DFT results

[rev-vdW-DF2] bare Cu(100), ordered monolayer of the thiol C12H10S (R-SH → RS* + ½ H2, R = biphenyl-4-yl) (remark: not checked against measurements; without the metal adatoms that real thiolates bind; a small difference, which magnifies errors): ΔE per added molecule (3.94 → 4.51 molecules/nm², ΔE < 0 favorable) = -2.0 eV, ΔE per added molecule (4.51 → 5.26 molecules/nm², ΔE < 0 favorable) = -0.9 eV
[rev-vdW-DF2] adsorbate-free Mo(110) surface, ordered monolayer of the alkyne C14H26 (R-C≡CH → RCC* + ½ H2, R = dodecyl) (remark: not checked against measurements; a small difference, which magnifies errors): ΔE per added molecule (3.58 → 4.09 molecules/nm², ΔE < 0 favorable) = -3.7 eV, ΔE per added molecule (4.09 → 4.77 molecules/nm², ΔE < 0 favorable) = -4.2 eV
[rev-vdW-DF2//r2SCAN+rVV10] W(110) (clean surface), inhibitor layer of 1,3-dimethylimidazol-2-ylidene (bound by IMe → C5H7N2* + ½ H2), 1.48 nm² of surface per supercell (remark: r2SCAN+rVV10 missed its lab check on layers' densities and losses; the full layer is bonded otherwise than a lone molecule): reaction energy per added molecule from 2.7 to 3.4 per nm² = -1.79 eV, reaction energy per added molecule from 3.4 to 4 per nm² = -0.98 eV
[rev-vdW-DF2] clean Cu2O(111) surface, ordered monolayer of the thiol C6HF5S (R-SH → RS* + H*, R = pentafluorophenyl, H* on a surface anion) (remark: not checked against measurements; a non-stoichiometric surface may be more stable; a small difference, which magnifies errors; at one density or more, the molecules pull a cation off the surface, and may etch it; at one density or more, includes a rearrangement of the surface): ΔE per added molecule (2.15 → 3.23 molecules/nm², ΔE < 0 favorable) = -1.9 eV
[r2SCAN+rVV10 on rev-vdW-DF2 geometries] bare anatase TiO2(101), ordered monolayer of the carboxylic acid C3H6O2 (R-COOH → RCOO* + H*, R = ethyl, H* on a surface anion) (remark: not checked against measurements; a small difference, which magnifies errors; at one density or more, protons moved, so the layer isn't quite the equation's product): ΔE per added molecule (3.45 → 5.17 molecules/nm², ΔE < 0 favorable) = -1.2 eV
[rev-vdW-DF2//r2SCAN+rVV10] bare WC(0001), ending in W, inhibitor layer of aniline (bound by aniline → C6H6N* + ½ H2), 0.88 nm² of surface per supercell (remark: r2SCAN+rVV10 missed its lab check on layers' densities and losses; another form of the layer is likelier): reaction energy per added molecule from 0 to 1.1 per nm² = -2.15 eV, reaction energy per added molecule from 1.1 to 2.3 per nm² = -1.65 eV, reaction energy per added molecule from 2.3 to 3.4 per nm² = -0.43 eV, reaction energy per added molecule from 3.4 to 4.6 per nm² = 0.76 eV
[optB88-vdW//r2SCAN+rVV10] Ru(0001) (clean surface), inhibitor layer of acetic acid (bound by AcOH → C2H3O2* + ½ H2), 1.57 nm² of surface per supercell (remark: r2SCAN+rVV10 missed its lab check on layers' densities and losses): reaction energy per added molecule from 5.1 to 6.3 per nm² = -1.56 eV, reaction energy per added molecule from 6.3 to 7 per nm² = -1.45 eV, reaction energy per added molecule from 7 to 7.6 per nm² = -1.20 eV, reaction energy per added molecule from 7.6 to 8.3 per nm² = 0.52 eV
[rev-vdW-DF2//r2SCAN+rVV10] a-Al2O3 with an OH site density of 7.2 sites/nm², inhibitor layer of iodoethane (bound by EtI + H* → C2H5* + HI), 1.11 nm² of surface per supercell (remark: r2SCAN+rVV10 missed its lab check on layers' densities and losses; one patch of a glass that a learned potential made; the slab has a lower form): reaction energy per added molecule from 0 to 0.9 per nm² = 0.22 eV, reaction energy per added molecule from 0.9 to 1.8 per nm² = 0.32 eV, reaction energy per added molecule from 1.8 to 2.7 per nm² = 0.27 eV, reaction energy per added molecule from 2.7 to 3.6 per nm² = 0.32 eV
[HSE06-D3(BJ)//r2SCAN+rVV10] NH2/NH-terminated amorphous Si3N4 (4.3 NH2/nm², 4.3 NH/nm²), inhibitor layer of 1,2-ethanedithiol (bound by ethanedithiol + NH2* → C2H5S2* + NH3), 1.16 nm² of surface per supercell (remark: r2SCAN+rVV10 missed its lab check on layers' densities and losses; one patch of a glass that a learned potential made; the slab has a lower form; this layer may not form): reaction energy per added molecule from 0 to 0.9 per nm² = -0.73 eV, reaction energy per added molecule from 0.9 to 1.7 per nm² = -0.50 eV, reaction energy per added molecule from 1.7 to 2.6 per nm² = -0.56 eV, reaction energy per added molecule from 2.6 to 3.4 per nm² = -0.14 eV, reaction energy per added molecule from 3.4 to 4.3 per nm² = 0.11 eV
[BEEF-vdW on rev-vdW-DF2 geometries] bare monoclinic HfO2(001), ordered monolayer of the alcohol C18H38O (R-OH → RO* + H*, R = octadecyl, H* on a surface anion) (remark: not checked against measurements; a small difference, which magnifies errors): ΔE per added molecule (2.53 → 3.79 molecules/nm², ΔE < 0 favorable) = -2.6 eV
[HSE06-D3(BJ)//r2SCAN+rVV10] methylated amorphous SiO2 (a model of SiOCH), with 2.8 Si-CH3 and 1.4 OH per nm², inhibitor layer of trimethoxy(phenyl)silane (bound by SiPh(OMe)3 + H* → SiC8H11O2* + CH4O), 1.45 nm² cell (remark: r2SCAN+rVV10 missed its lab check on layers' densities and losses; another form might fill its gaps; one patch of a glass that a learned potential made; the slab may have a lower form; this layer may not form): reaction energy per added molecule from 0 to 0.7 per nm² = -0.92 eV, reaction energy per added molecule from 0.7 to 1.4 per nm² = 0.33 eV
[BEEF-vdW on rev-vdW-DF2 geometries] bare rutile SnO2(110), ordered monolayer of the phosphonic acid C18H39O3P (R-PO(OH)2 → RPO3H* + H*, R = octadecyl, H* on a surface anion) (remark: not checked against measurements; sensitive to the slab's thickness; a small difference, which magnifies errors; at one density or more, not every molecule is bonded to the surface; at one density or more, protons moved, so the layer isn't quite the equation's product; at one density or more, a proton has passed between the heads, so the equation gives their average form): ΔE per added molecule (3.11 → 4.66 molecules/nm², ΔE < 0 favorable) = -1.5 eV
[rev-vdW-DF2] adsorbate-free Co(0001) surface, ordered monolayer of the thiol C11H24OS (R-SH → RS* + ½ H2, R = 11-hydroxyundecyl) (remark: not checked against measurements; a small difference, which magnifies errors): ΔE per added molecule (3.81 → 4.76 molecules/nm², ΔE < 0 favorable) = -2.7 eV, ΔE per added molecule (4.76 → 5.44 molecules/nm², ΔE < 0 favorable) = -2.9 eV
[optB88-vdW//r2SCAN+rVV10] Pt(111) (clean surface), inhibitor layer of pyridine (bound by pyridine → C5H4N* + ½ H2), 1.67 nm² of surface per supercell (remark: r2SCAN+rVV10 missed its lab check on layers' densities and losses): reaction energy per added molecule from 0 to 0.6 per nm² = -1.38 eV, reaction energy per added molecule from 0.6 to 1.2 per nm² = -1.27 eV, reaction energy per added molecule from 1.2 to 1.8 per nm² = -1.22 eV, reaction energy per added molecule from 1.8 to 2.4 per nm² = -1.08 eV, reaction energy per added molecule from 2.4 to 3 per nm² = -1.03 eV, reaction energy per added molecule from 3 to 3.6 per nm² = -0.83 eV
[rev-vdW-DF2//r2SCAN+rVV10] monoclinic ZrO2(-111), hydroxylated (4.5 bridging OH per nm²), inhibitor layer of butylphosphonic acid (bound by BuPO3H2 + OH* → PC4H10O3* + H2O), 1.33 nm² of surface per supercell (remark: r2SCAN+rVV10 missed its lab check on layers' densities and losses): reaction energy per added molecule from 0 to 0.8 per nm² = -1.64 eV, reaction energy per added molecule from 0.8 to 1.5 per nm² = -2.08 eV, reaction energy per added molecule from 1.5 to 2.3 per nm² = -2.33 eV, reaction energy per added molecule from 2.3 to 3 per nm² = -1.02 eV, reaction energy per added molecule from 3 to 3.8 per nm² = -1.17 eV, reaction energy per added molecule from 3.8 to 4.5 per nm² = -1.07 eV
[optB88-vdW on rev-vdW-DF2 geometries] hydrogen-terminated silicon (100) 2×1 surface with one hydrogen atom on every dimer atom, ordered monolayer of the alkene C8H7F9 (Si-H* + R-CH=CH2 → Si-CH2CH2R*, R = 1H,1H,2H,2H-perfluorohexyl) (remark: not checked against measurements; a small difference, which magnifies errors): ΔE per added molecule (2.26 → 3.38 molecules/nm², ΔE < 0 favorable) = -2.2 eV